Calculated properties

## BaB2Se6 (Cmce)
r2SCAN+rVV10 results
density: 4.71 g/cm³
energy above competing phases: 6 meV/atom
cohesive energy: 4.14 eV/atom

## AlO3Sc (R3c, no. 161)
r2SCAN+rVV10 results
density: 4.11 g/cm³
energy above competing phases: 50 meV/atom
cohesive energy: 6.89 eV/atom
experiment: AlO3Sc (perovskite, Pnma): density = 4.28 g/cm³

## SbSe2Tl (P1, no. 1)
r2SCAN+rVV10 results
density: 6.69 g/cm³
energy above competing phases: 37 meV/atom
cohesive energy: 2.99 eV/atom

## Rb2BiF5 (P4mm)
r2SCAN meta-GGA results
density: 3.73 g/cm³
energy above competing phases: 125 meV/atom
cohesive energy: 3.72 eV/atom

## YLF (F4LiY)
r2SCAN meta-GGA results
density: 4.00 g/cm³
energy above competing phases: -10 meV/atom
cohesive energy: 5.59 eV/atom
experiment: density = 3.99 g/cm³ (scheelite)

## BGa2LaTc2 (P4/mmm, no. 123)
DFT (PBEsol) results
density: 8.10 g/cm³
states at Fermi level: 0.60 per eV per atom

## Li3NbO4 (Cmcm, no. 63)
r2SCAN meta-GGA results
density: 3.15 g/cm³
energy above competing phases: 40 meV/atom
cohesive energy: 5.40 eV/atom

## HfO4Ti (Pnc2, no. 30)
r2SCAN meta-GGA results
density: 7.14 g/cm³
energy above competing phases: 29 meV/atom
cohesive energy: 7.28 eV/atom
experiment: HfO4Ti (Pbcn): density = 7.21 g/cm³

## Na3Ge3AsP2 (R3m)
r2SCAN meta-GGA results
density: 3.46 g/cm³
energy above competing phases: 34 meV/atom

## rhombohedral KNbO3
r2SCAN meta-GGA results
density: 4.59 g/cm³
energy above competing phases: -65 meV/atom
cohesive energy: 5.94 eV/atom
experiment: KNbO3 (Amm2): density = 4.59 g/cm³ (298 K)

## YbZn2 (Imma, no. 74)
r2SCAN meta-GGA results
density: 8.58 g/cm³
energy above competing phases: -43 meV/atom
cohesive energy: 2.04 eV/atom
states at Fermi level: 0.86 per eV per atom

## PbB2O3F2 (P31m)
r2SCAN+rVV10 results
density: 6.40 g/cm³
cohesive energy: 5.89 eV/atom

## ZrI2 (Pmn21)
vdW-DF3-opt2 results
density: 6.07 g/cm³
energy above competing phases: -70 meV/atom

## NiSi4 (P-3m1)
r2SCAN meta-GGA results
density: 3.32 g/cm³
energy above competing phases: 120 meV/atom
cohesive energy: 4.76 eV/atom
states at Fermi level: 0.14 per eV per atom

## Br4MnSr (P2/m, no. 10)
r2SCAN+U+rVV10 results
density: 4.06 g/cm³
energy above competing phases: 71 meV/atom

## CuRbSe (P4/nmm, no. 129)
r2SCAN+rVV10 results
density: 5.24 g/cm³
energy above competing phases: 99 meV/atom
cohesive energy: 3.25 eV/atom

## KAuPo (P63/mmc)
r2SCAN+rVV10 results
density: 7.59 g/cm³
energy above competing phases: 3 meV/atom
cohesive energy: 2.98 eV/atom
states at Fermi level: 0.05 per eV per atom

## BPt (P-3m1, no. 164)
r2SCAN meta-GGA results
density: 14.29 g/cm³
energy above competing phases: 480 meV/atom
cohesive energy: 5.67 eV/atom
states at Fermi level: 0.39 per eV per atom
experiment: BPt (P63/mmc): density = 17.253 g/cm³ (X-ray)

## F4Na2Pd (P2_1/c, no. 14)
r2SCAN+rVV10 results
density: 4.07 g/cm³
energy above competing phases: -23 meV/atom
cohesive energy: 3.81 eV/atom

## Ga2GeTe (I-42d, no. 122)
r2SCAN+rVV10 results
density: 5.38 g/cm³
energy above competing phases: -16 meV/atom
cohesive energy: 3.37 eV/atom

## GeK2MgSe4 (I-42m, no. 121)
r2SCAN+rVV10 results
density: 3.86 g/cm³
energy above competing phases: -16 meV/atom
cohesive energy: 3.46 eV/atom

## Cu2GeMg2Si (P4mm, no. 99)
r2SCAN meta-GGA results
density: 4.79 g/cm³
energy above competing phases: 44 meV/atom
cohesive energy: 3.47 eV/atom
states at Fermi level: 0.28 per eV per atom

## Ag2Y (I4/mmm, no. 139)
r2SCAN meta-GGA results
density: 7.94 g/cm³
energy above competing phases: -34 meV/atom
cohesive energy: 3.60 eV/atom
states at Fermi level: 0.38 per eV per atom

## CdMoO6Te (P-42_1m, no. 113)
r2SCAN+rVV10 results
density: 5.76 g/cm³
energy above competing phases: 9 meV/atom
cohesive energy: 4.67 eV/atom
experiment: density = 5.59 g/cm³ (tetragonal, directly measured density)